[DFT-r2SCAN] Ta3Nb2Au (space group P4/mmm, #123), neutral V_Ta (next to 4 Au, 4 Nb and 6 Ta), 24-atom supercell, referenced to the pure elements: defect formation energy = 2.02 eV
[rev-vdW-DF2] SnPtS2Te2 (space group Pm, #6), neutral Sn_S (next to 1 Pt and 2 Sn), 24-atom supercell, referenced to the pure elements (remark: doubtful: it includes the strain energy of another functional's geometry): defect formation energy = 1.13 eV
[DFT-r2SCAN] NbC (space group P63/mmc, #194), neutral V_C (site 1 of 2), in the niobium-rich limit, using a cell of 48 atoms: defect formation energy = -0.65 eV
[PET-OMat-S (machine-learned potential)] Ca2Ir3O8 (space group R-3m), neutral Ca interstitial, 26-atom cell, from the pure elements: defect formation energy = -2.18 eV